Simulation summary

HfO$_{2}$:Zr (space group P42/nmc, 50 at.% Zr on a cation basis, dopants successively filling neighboring cation planes ⊥ the polar phase's a axis), stress-free, Hf16Zr16O64 cell by r2SCAN+rVV10 (remark: not checked against measurements) => mean optical dielectric constant 4.94
adsorbate-free Cu (111) facet, surface Cu atom (bonded to 9 Cu, and to Zn of the adsorbate; level with the adsorbate-free surface's top heavy atom; one of 3 alike) beside reacted ZnEt2 (split into C2H5Zn (on Cu) and C2H5 (on Cu)), coverage 0.67 per nm² by r2SCAN on r2SCAN+rVV10 geometries (remark: other products may be lower) => ground-state Bader charge of Cu -0.08 e, QTAIM charge of Cu in the presence of the core hole, including the hole's charge 0.41 e